Simulation summary

Crystal	Space group	System	Theory	Remark	Result	experiment
C4 Ge2 Pb5 Sn1	P3m1, no. 156	-	optB86b-vdW	-	density of states within about 0.4 eV of the Fermi level 0.279 states/eV per atom	-
As1 Se3 Te3 Y5	P3m1, no. 156	-	DFT (LDA)	-	density of states within about 0.4 eV of the Fermi level 0.571 states/eV per atom	-
As2 V1 Y1	P4/mmm, no. 123	+3% equibiaxial strain in (001)	DFT-PBEsol	-	density of states within about 0.4 eV of the Fermi level 0.818 states/eV per atom; largest spin moment on one atom 1.988 μB; energy relative to the unstrained cell 24.28 meV/atom; mean in-plane stress, positive in tension 5.991 GPa	-
Cr1 N2 W1	P$\bar{3}$m1, no. 164	-	DFT-PBEsol	doubtful	density of states within about 0.4 eV of the Fermi level 0.568 states/eV per atom	-
Fe	I4/mmm	-	WC	-	density of states within about 0.4 eV of the Fermi level 1.279 states/eV per atom; largest spin moment on one atom 1.537 μB	Fe (γ (fcc)): ordered moment 0.7 μB (for Fe, precipitates in fcc copper, 1.5-4.6 K, neutron diffraction)
C1 N2 Nb1 W2	Cm, no. 8	Cm ordered phase, 44% dissimilar pairs	DFT-PBE	-	density of states within about 0.4 eV of the Fermi level 0.391 states/eV per atom; energy relative to the Pm order -0.780 meV/atom	-
Se4 Sn1 W1	Pmn2$_1$, no. 31	-	rev-vdW-DF2	-	density of states within about 0.4 eV of the Fermi level 0.411 states/eV per atom	-
Ca4 Nb1 S8 Sb1	C2/m, no. 12	-	vdW-DF-C09	doubtful: the average over energy may be far from the value at the Fermi level itself, and can even change the other way	density of states within about 0.4 eV of the Fermi level 0.205 states/eV per atom	-